Computed values

1. otherwise hydrogen-covered (110) surface of silicon, reaction SiH2CH3* + H* → SiH2* + CH4(g) (elimination from an adsorbed fragment; the group's CH3 leaves with the other site's H) at two bonded surface atoms (Si-SiH2CH3 and Si-H), in-plane supercell area of 1.25 nm²: HSE06-D3(BJ)//r²SCAN+rVV10 with a CCSD(T) cluster correction (remark: not checked against measurements; the path's product lies well above the lowest) back-reaction barrier from the surface-bound products 0.58 eV
2. reaction Rh(EtCp)(CO)* → Rh(CO)* + (EtCp)* on Rh(111): harmonic transition-state theory on r²SCAN+rVV10//rev-vdW-DF2 (remark: the same calculation in rev-vdW-DF2 missed its lab check on barriers; DFT didn't follow the whole path; the slab's lower magnetic state isn't used) log₁₀ of the forward rate constant kf (s⁻¹) at 200 °C 6.2, log₁₀ of the forward rate constant kf (s⁻¹) at 300 °C 7.4, log₁₀ of the forward rate constant kf (s⁻¹) at 400 °C 8.2, common logarithm of the rate constant of the back reaction in s⁻¹ per site, at 300 °C and unit coverages 6.2
3. low-cristobalite SiO2 (101) facet carrying trimethylsilyloxy groups at 2.4/nm² and OH at 2.4/nm², O atom (in C2H4O; bonded to C, and to Si of the surface; accepting an H bond from O) of reacted MeCHO (turned into C3H7O (with CH3 from the slab, on Si)), adsorbed at a surface density of 0.61 × 10¹⁴ per cm²: r²SCAN ΔSCF on r²SCAN+rVV10 geometries (remark: not checked against measurements; one of several forms of this termination; other products may be lower) core-level O 1s binding-energy shift (relative to O bonded to C in gaseous MeCHO) -1.50 eV, initial-state part of the O 1s shift (relative to O bonded to C in gaseous MeCHO) -0.07 eV, final-state (screening) part of the O 1s shift (relative to O bonded to C in gaseous MeCHO) -1.43 eV
4. a 3-atom Sb cluster on bare β-Mo2N(001), lowest flat-lying form: DFT-PBEsol shortest Sb-Sb distance in the cluster 3.39 Å, d_min(N_surf) 2.35 Å, cluster net charge from Bader analysis -0.43 e, total Hirshfeld spin moment of the cluster 0.0 Bohr magnetons, cluster/support interaction energy with the isolated cluster kept at its adsorbed geometry (positive for attraction) 10.28 eV
5. one K atom on free-standing monolayer 1H-MoS2 with two neighbouring S vacancies in the upper face: HSE06+rVV10 on r²SCAN+rVV10 geometries (remark: not checked against measurements) Eb(top→bottom) through the sheet, referenced to the landing site 9.20 eV, crossing barrier from the lower face to the upper face, with the landed adatom as initial state 8.90 eV
6. In-Zn-O in the amorphous phase (In:Zn at. ratio 1:5), Zn atom (bonded to 4 O; 2.43 Å from the defect) at interstitial H (charge -1; as a hydroxyl; nearest metals Zn at 2.4 Å, Zn at 2.4 Å, Zn at 2.6 Å, Zn at 2.8 Å and Zn at 2.9 Å): LAK on r²SCAN geometries (remark: such values missed their lab check; a learned potential made the glass; it may ionize in a larger cell; metals trap two of the electrons, and in HSE06 such forms are almost never as stable as charge +1; includes a lasting rearrangement of the glass) C_Q (e²qQ/h) of ⁶⁷Zn 14.0 MHz
7. HF binding to [TiF(OH)(H2O)4]²⁺ in water (giving [TiF2(H2O)4]²⁺ + H2O): ωB97M-V/C-PCM//B3LYP-D4 with no outer waters (remark: not checked against measurements, and ωB97M-V/SMD's mean absolute error on binding constants is 8.1 log units) common logarithm of the reaction equilibrium constant at 25 °C -0.5
8. bis(1-dimethylamino-2-methyl-2-propoxo)tin adsorbed on bare Cu(111), coverage 0.67 per nm², intact: r²SCAN+rVV10 (remark: this method missed its lab check; partly dissociated, with a bond stretched by over 18%) Ead (negative values indicate attraction to the surface) -2.26 eV
9. amorphous InGaZnO4 (a-InGaZnO4), O atom (bonded to 1 Ga and 3 Zn; 2.68 Å from the defect) at an O vacancy (charge +2; the missing O was bonded to 2 In and 2 Zn; nearest metals Zn at 2.0 Å, In at 2.2 Å, In at 2.5 Å, Zn at 2.6 Å and Ga at 3.1 Å): HSE06 on r²SCAN geometries (remark: such values missed their lab check; a learned potential made the glass; includes a lasting rearrangement of the glass) ¹⁷O quadrupolar coupling constant C_Q -4.74 MHz
10. O vacancy with two H inside, in amorphous GaZnO (cation ratio Ga:Zn = 5:1), site-averaged value: HISS (remark: a learned potential made the glass; not checked against measurements) ΔE per H for filling the vacancy from H2(g), q = 0 (empty) → 0 (filled), EF = E_CBM (negative = favorable) 0.21 eV, ΔE per H for filling the vacancy from H2(g), q = +2 (empty) → 0 (filled), EF = E_CBM (negative = favorable) -0.78 eV
11. one Ti atom on free-standing monolayer 1T-PtSe2 with one Se vacancy in the upper face, where it lands from above: r²SCAN+rVV10 (remark: this method missed its lab check) height above the mid-plane of the sheet 1.08 Å
12. gas-phase dissociative electron attachment e⁻ + InCl(NEt2) → InCl + NEt2⁻: r²SCAN-D4//ωB97X-D3(BJ) (remark: not checked against measurements) thermochemical threshold at 0 K -0.02 eV
13. amorphous In-Ga-Zn oxide (In:Ga:Zn = 1:3:2), O atom (bonded to 2 Ga and 1 Zn; 3.65 Å from the defect) at interstitial H (charge -1; as a hydroxyl; nearest metals Ga at 2.4 Å, Ga at 2.5 Å, Ga at 2.5 Å, Ga at 2.7 Å and In at 3.3 Å): DFT-r2SCAN (remark: such values missed their lab check; a learned potential made the glass; it may ionize in a larger cell; metals trap two of the electrons, and in HSE06 such forms are almost never as stable as charge +1) ¹⁷O quadrupolar coupling constant C_Q 3.78 MHz, electric-field-gradient (EFG) asymmetry η 0.70
14. Ni_W in free-standing monolayer 2H-WS2: DFT-HSE06 (remark: a hybrid suits the metal reservoir poorly; not checked against measurements) formation energy of the uncharged defect relative to face-centred cubic nickel and body-centred cubic tungsten 4.77 eV
15. monoclinic HfO2 (space group No. 14), C in an interstitial position, using elemental reference phases for the atomic chemical potentials: DFT-HSE06 (remark: a lower state may be missing; not checked against measurements) midgap formation energy 4.56 eV, energetically most favorable charge state, Fermi level halfway between VBM and CBM 2 e, defect formation energy ΔHD,q (q = +4, EF = EV) -5.54 eV, defect formation energy ΔHD,q (q = +2, EF = EV) -1.12 eV, defect formation energy ΔHD,q (q = +1, EF = EV) 2.44 eV, defect formation energy ΔHD,q (q = 0, EF = EV) 6.12 eV
16. reaction MoH2Cp2(g) + 10 O2(g) → Mo(s) + 10 CO2(g) + 6 H2(g): CCSD(T) with measured sublimation enthalpies reaction enthalpy at 298 K -43.82 eV
17. OH-terminated amorphous Al2O3 (7.2 OH nm⁻²), Mo(CO)6 adsorbed on a full inhibitor layer of pivalic acid (bound by tBuCOOH + OH* → C5H9O2* + H2O; 3.6 per nm²), less one molecule per cell,, A = 1.11 nm² per cell: transition-state theory on ωB97M-V//r²SCAN+rVV10 (remark: not checked against measurements; one patch of a glass that a learned potential made; the slab has a lower form; with estimated vibrations) Arrhenius Ea for molecular desorption at 250 °C 0.45 eV, lg(k_des/s⁻¹), molecular desorption, T = 150 °C 11.0, lg(k_des/s⁻¹), molecular desorption, T = 250 °C 12.1, lg(k_des/s⁻¹), molecular desorption, T = 350 °C 12.8
18. amorphous In-Ga-Zn oxide (In:Ga:Zn = 3:1:1), In atom (bonded to 5 O; 2.54 Å from the defect) at an O vacancy (charge +2; the missing O was bonded to 3 In and 1 Ga; nearest metals Ga at 2.1 Å, In at 2.5 Å, In at 2.5 Å, In at 2.7 Å and In at 3.3 Å): DFT-r2SCAN (remark: not checked against measurements; a learned potential made the glass; without the cell's charged background, about 0.2 eV higher per unit of positive charge; with the core hole its sign may differ) In 1s XPS binding energy shift (initial-state approximation) referenced to the mean of all In sites in the defect-free film 0.21 eV, initial-state ΔBE(In 1s) vs. the same atom without the defect -0.04 eV
19. the gas-phase dissociative ionization e⁻ + CHCl=CHCl → CHClCCl⁺ + H + 2 e⁻, parent molecule: (Z)-1,2-dichloroethylene: CCSD(T)//ωB97X-D3(BJ) thermochemical threshold at 0 K 13.37 eV
20. SiCl3I(ads) → SiCl3(ads) + I(ads) on Si-terminated tetragonal WSi2(112): optB88-vdW//rev-vdW-DF2 (remark: not checked against measurements) reaction energy with each species adsorbed separately -1.65 eV
21. zincblende AlP (space group No. 216), P-site H: r²SCAN with HSE06 band edges (remark: a charge may not be stable; a further charge may be stable) minimum stable charge q_min -1 e
22. single P atom on a pristine freestanding h-BN monolayer, at the transition state for permeation: r²SCAN+rVV10 (remark: bonds of the sheet break open; the guest pulls one of the sheet's atoms from its place) absolute height relative to the sheet midplane 0.65 Å, atoms-in-molecules (Bader) charge of the phosphorus atom 0.00 e, magnetic moment in the PAW sphere of P 0.26 μB, distance d(P–N) from the guest P to the sheet's closest N 1.63 Å, distance d(P–B) from the guest P to the sheet's closest B 1.76 Å, largest atomic shift in the 2D host lattice 1.51 Å
23. [Fe(OH)4]2- (solvent: water), tetrahedral, quintet: B3LYP-D4/C-PCM with no outer waters length of the O–H bond to the most positive H atom 0.967 Å, zero-point vibrational energy 120.0 kJ mol⁻¹, harmonic wavenumber of the Fe–ligand breathing mode (symmetric stretch) 421 cm^-1, coordination number of iron 4
24. t-phase ZrO2 (P42/nmc) with 6.25% Sc (cation-site basis) and 1.56% compensating O vacancies (O-site basis), in-plane cell vectors of the polar phase's (111) plane scaled by -2% biaxial strain, own orientation of lowest energy, one special quasi-random Zr30Sc2O63 cell: DFT-PBEsol (remark: not checked against measurements) shortest edge length of the pseudo-cubic unit cell 5.057 Å, pseudocubic lattice parameter bpc, with apc ≤ bpc ≤ cpc 5.062 Å, longest pseudocubic lattice parameter 5.164 Å